Simulation summary

r2SCAN meta-GGA gives HfPtO4 (I41md) (remark: without LO-TO splitting) a highest zone-center phonon of 784 cm⁻¹.
LMBJ predicts that barium gallate (Fd-3m) has a theoretical band gap of 3.84 eV.
RPA@r2SCAN predicts that NbNi2 (Cmcm) has a formation energy of -0.23 eV per atom.
PET-OMat-S (machine-learned potential) gives Rh2Ni (I4/mmm) a bulk modulus of 222 GPa.
r2SCAN meta-GGA predicts that CdPdAu6 (I4/mmm) (at 2 GPa) has a change in volume of -1.296 %.
PET-OMat-S (machine-learned potential) predicts that B5N4As (Imm2) has a lowest optical phonon at the zone centre (negative if imaginary) of 225.6 cm⁻¹.
HSE06 hybrid DFT gives La2SH4 (R-3m) a theoretical band gap of 2.82 eV.
r2SCAN meta-GGA predicts that ordered Cs2S0.5Se0.5 (R-3m) has a static dielectric constant of 6.6.
PBEsol+SOC predicts that Ga2Se2Te (I4_1md) (biaxially strained by -4.5% in the (110) plane) (remark: without LO-TO splitting) has a highest zone-center phonon of 288 cm⁻¹.
vdW-DF-C09 gives Zn2Mn6CN (Fm-3m) a magnetic moment of 1.53 μB per atom.
DFT (PBEsol) gives MnCoCaGe2 (I-4m2) ((001) biaxial strain, ε∥ = +1.5%, ε⊥ = 0) a density of states within about 0.2 eV of the Fermi level of 0.533 states/eV per atom, a spin polarisation near the Fermi level of -21.17 %, a largest spin moment on one atom of 2.453 μB, an energy relative to the unstrained cell of 4.702 meV/atom and a mean in-plane stress, positive in tension of 2.959 GPa.
r2SCAN meta-GGA predicts that Cd3Zn2Se2Te3 (Imm2) (+1% biaxial strain in the (010) plane) has a volume of 30.2 Å³ per atom.